Computed values

Within ωB97M(2)//PBE0-D3(BJ), the gas-phase reaction Al(OMe)3 → AlH(OMe)2 + HCHO (remark: not checked against measurements) is found to have a ΔH_rxn at 298 K of 204.5 kJ mol⁻¹. the gas-phase reaction SiMe3(NHSiMe3) + NH3 → SiMe2(NH2)(NHSiMe3) + CH4 was studied in r2SCAN-D4//PBE0-D3(BJ), where its ΔH_rxn at 298 K equals -67.8 kJ mol⁻¹. Within ωB97M-V//PBE0-D3(BJ), the gas-phase reaction PH2(OEt) → PH + EtOH (remark: not checked against measurements) is found to have a ΔH_rxn at 298 K of 230.8 kJ mol⁻¹, a Gibbs free energy change of the reaction at 298 K and 1 bar of 185 kJ mol⁻¹, a Gibbs free energy change of the reaction at 500 K and 1 bar of 153 kJ mol⁻¹ and a Gibbs free energy change of the reaction at 700 K and 1 bar of 121 kJ mol⁻¹. the gas-phase reaction Mo(CO)6 → Mo(CO)5 + CO was studied in CCSD(T)//PBE0-D3(BJ) (remark: the same calculation in ωB97M-V missed its lab check), where its ΔrH(298 K) equals 159.4 kJ mol⁻¹. Within ωB97M(2)//PBE0-D3(BJ), the gas-phase reaction cyclo[C(CH3)(SiCl3)CHCHCHCH] → MeCp + SiCl3 (remark: not checked against measurements) is found to have a ΔrH(298 K) of 309.3 kJ mol⁻¹. the gas-phase reaction Al(tBu)3 + H2O → Al(tBu)2(OH) + isobutane was studied in PBE0-D3(BJ) (remark: not checked against measurements), where its ΔH_rxn at 298 K equals -165.1 kJ mol⁻¹ and its reaction entropy at 298 K and 1 bar equals 40 J/(mol K). Within r2SCAN-D4//PBE0-D3(BJ), the gas-phase reaction SiI3N(CH3)2 → SiIN(CH3)2 + I2 (remark: not checked against measurements) is found to have a ΔrH(298 K) of 273.2 kJ mol⁻¹. Within CCSD(T)//ωB97X-D3(BJ), the gas-phase abstraction MoBr4 + SiH3 → MoBr3 + SiH3Br (remark: the same calculation in ωB97M-V missed its lab check on transition metals' reaction enthalpies) is found to have a ΔrH(298 K) of -110.5 kJ mol⁻¹. the gas-phase oxidative addition Ir(acac)(cod) + HCl → IrH(acac)(cod)Cl (acac: acetylacetonate, cod: 1,5-cyclooctadiene) was studied in r2SCAN-D4//ωB97X-D3(BJ) (remark: the same calculation in ωB97M-V missed its lab check on transition metals' reaction enthalpies), where its ΔrH(298 K) equals -69.5 kJ mol⁻¹. the gas-phase reaction WOCl3 → WCl3 + O was studied in ωB97M(2)//PBE0-D3(BJ) (remark: not checked against measurements), where its ΔrH(298 K) equals 691.4 kJ mol⁻¹. the gas-phase reaction Hf(CH3O)3Cp + SiH(OSiH3)3 → Hf(Si(OSiH3)3)(CH3O)2Cp + CH3OH (second reactant: a molecular model of a hydride; surface modeled: silica) was studied in PBE0-D3(BJ)//ωB97X-D3(BJ) (remark: not checked against measurements), where its ΔrH(298 K) equals 131.8 kJ mol⁻¹. the gas-phase reaction Hf(OMe)3(OiPr) → Hf(OH)(OMe)3 + propene was studied in ωB97M-V//PBE0-D3(BJ) (remark: not checked against measurements), where its ΔH_rxn at 298 K equals 66.5 kJ mol⁻¹, its Gibbs free energy change of the reaction at 298 K and 1 bar equals 8 kJ mol⁻¹, its Gibbs free energy change of the reaction at 500 K and 1 bar equals -34 kJ mol⁻¹ and its Gibbs free energy change of the reaction at 700 K and 1 bar equals -77 kJ mol⁻¹.